DFT results

Formula	Space group	experiment	Theory	Result
OsFe₂O₆	P3̄1m	-	DFT-r2SCAN	heat of formation -1.4 eV per atom
Co₄Mg₂YLa	Pmm2	-	DFT-r2SCAN	heat of formation -0.1 eV per atom
CrPdCl₆	C2	-	r²SCAN+U+rVV10	average volume per atom 23 A^3/atom
K₃CaP₂O₈	C2/m	-	DFT-r2SCAN	ρ 2.79 g cm⁻³; E_compound − E_competing phases 32 meV atom⁻¹; cohesive energy 4.99 eV per atom
Mn6FeCo3	P4/nmm	-	DFT-r2SCAN	largest local moment 3.74 μB; net magnetization 0.00 T; abs((N_↑ − N_↓)/(N_↑ + N_↓)) at EF 0.0 %; energy of the lowest non-ferromagnetic order relative to the ferromagnetic state -131 meV per magnetic atom
Sn₂TlI₅	I4/mcm	density = 6.1 g/cm³	HSE06+D3	theoretical lowest direct bandgap 1.93 eV; ρ 6.45 g cm⁻³; E_compound − E_competing phases -11 meV atom⁻¹
KCrO2(AsO4)	P-1	-	r²SCAN+rVV10	magnetization M 0.0 μ_B/atom
CaKSb	Pnma	-	DFT-r2SCAN	r2SCAN electronic dielectric constant 6.01